1. gaseous AlMe(iPr), name: isopropyl(methyl)aluminium: binary-encounter-Bethe (BEB) theory on G0W0 levels//ωB97X-D3(BJ) (remark: this method missed its lab check) σ_max (total electron-impact ionization) 16.3 Å²
2. gaseous ScF, name: scandium monofluoride: binary-encounter-Bethe (BEB) theory on G0W0 levels//ωB97X-D3(BJ) (remark: not checked against measurements; spin-contaminated) σ_max (total electron-impact ionization) 5.99 Å², incident electron energy at maximum ionization cross section 70 eV
3. (100)-oriented silicon (2×1 surface, 1 NH2 + 1 H on each dimer, all NH2 on one side of the dimer row), etch step (*Si)2(*SiH)Si(NH2) + H2O(g) + H2O(g) → (*Si)2Si(NH2)(OH) + *SiH2 + H2O(g) (H2O breaking the Si-Si dimer bond, with a second H2O as the proton's relay), 1.18 nm² slab model: r²SCAN+rVV10 (remark: the saddle may be that of another motion; so low a frequency is only rough) lower bound on the magnitude of the TS imaginary frequency 143 cm^-1
4. decomposition of surface-bound (CH3)3CNH2 to surface-bound CH3C(CH2)(CH3)NH2 and H on Mo(110) with 5.3 coadsorbed Br atoms per nm², lateral cell area: 1.12 nm²: RPBE//rev-vdW-DF2 (remark: the layer rearranges into a higher form than its reference, and a lower one may exist; any barrier to entering the layer is left out) apparent activation barrier, referenced to the gas-phase reactant 1.57 eV
5. amorphous In-Ga oxide (In:Ga = 3:1), O atom (bonded to 4 In at 2.05 to 2.51 Å), defect-free, quenched sample 7: LAK on r²SCAN geometries (remark: such values missed their lab check; a learned potential made the glass) ¹⁷O quadrupolar coupling constant C_Q -1.49 MHz
6. Ge(110) with a monolayer of H (one on each outermost Ge atom), etch step (*Ge)(*GeH)2GeBr + H2O(g) → (*Ge)(*GeH)GeBr(OH) + *GeH2 (H2O breaking the Ge-Ge chain bond), 1.36 nm² slab model: rev-vdW-DF2//r²SCAN+rVV10 (remark: r2SCAN+rVV10 missed its lab check on barriers) Ea (from the adsorbed state) 2.48 eV, relative TS energy (separated reactants = 0) 2.26 eV, ΔE‡_rev 0.96 eV
7. CH3OH* dissociation into CH3* and OH* on Rh(100): harmonic transition-state theory on RPBE//rev-vdW-DF2 log10 of the forward rate constant in s⁻¹ at 200 °C -3.7, log10 of the forward rate constant in s⁻¹ at 300 °C -0.9, log10 of the forward rate constant in s⁻¹ at 400 °C 1.1, log10 of the reverse rate constant in s⁻¹ at 300 °C, per site at unit coverages -3.7, log10 of the reactive sticking probability at 300 °C -16.4
8. the gas-phase protolysis SiBrI3 + HI → SiI4 + HBr: transition-state theory with Eckart tunneling on r²SCAN-D4//ωB97X-D3(BJ) (remark: the same calculation in ωB97M-V missed its lab check on rates) log₁₀ of the second-order rate constant (cm³ molecule⁻¹ s⁻¹) in the infinite-pressure limit at 100 °C -35.7, log₁₀ of the second-order rate constant (cm³ molecule⁻¹ s⁻¹) in the infinite-pressure limit at 200 °C -30.9, log₁₀ of the second-order rate constant (cm³ molecule⁻¹ s⁻¹) in the infinite-pressure limit at 300 °C -27.8, log₁₀ of the second-order rate constant (cm³ molecule⁻¹ s⁻¹) in the infinite-pressure limit at 400 °C -25.6
9. β-Si3N4(0001) surface with 6.0 Cl atoms and 6.0 NH groups per nm², etch step (*N)2(*NH)SiCl + H2O(g) → (*N)(*NH)SiCl(OH) + *NH (H2O breaking the Si-N back bond (to *N)), 1.50 nm² slab model: HSE06-D3(BJ)//r²SCAN+rVV10 with a CCSD(T) cluster correction (remark: r2SCAN+rVV10 missed its lab check on barriers) Ea (from the adsorbed state) 2.52 eV, relative TS energy (separated reactants = 0) 2.38 eV, ΔE‡_rev 1.76 eV
10. interstitial H near the interface of orthorhombic Hf0.5Zr0.5O2(100) on amorphous SiO2, 6.4 Å into the amorphous SiO2 from interface 1, bonded to 1 O at charge +1, bonded to 1 Si at charge -1: DFT-HSE06 (remark: one site in one model; a metastable level; the H stays a proton, with its electrons on the stack's own atoms; this method missed its lab check; includes rebonding) vertical level for charge 0 → +1 above the VBM of orthorhombic Hf0.5Zr0.5O2 1.08 eV, reorganisation energy released in charge state +1 after vertical charge transition from 0 3.68 eV, mass-weighted distortion ΔQ (+1/0) 8.7 amu^½ Å
11. a single Mn adatom on Ru(0001) under 1.5% of biaxial tension: transition-state theory on RPBE with r²SCAN+rVV10's prefactor (remark: not checked against measurements; only a scale, as the barrier is under 3 kT) Γ_hop per path in the easiest direction at 400 °C 1.2e+11 s⁻¹
12. gas-phase negative ion formation via e⁻ + WF4(OH) → WF3(OH) + F⁻: CCSD(T)//ωB97X-D3(BJ) (remark: not checked against measurements) thermochemical threshold Eth(0 K) 1.41 eV